Simulation summary

crystal & system & method & remark & energy change from the stoichiometric interface (relative to O2 and N2 at 0 K, uncorrected) [eV per O replaced] \\
\hline
orthorhombic (Pca2_1) ZrO2(001) ferroelectric capacitor with Mo(110) electrodes at zero bias & 8 cation planes thick, bcc Mo strained to fit the film, abrupt single-domain model, polarization counted from cubic fluorite, with 1/2 O removed and 1/2 N added for each outermost cation at its top interface, polarized away from the top interface & LDA on r2SCAN+rVV10 geometries & not checked against measurements; includes any change in the interface's reconstruction & 2.18 \\